DFT results

DD-PBE0 on HSE06 geometries run on wurtzite ZnO, substitutional chromium on the zinc site, charge +1, spin 3/2, about Cs symmetry, nucleus: Zn with 4 O at 1.95 to 2.05 Å, 3.21 Å from the atom with the most spin finished: C_Q(⁶⁷Zn) = 15.8 MHz, site spin magnetisation (Voronoi-cell integration) = 0.002 electrons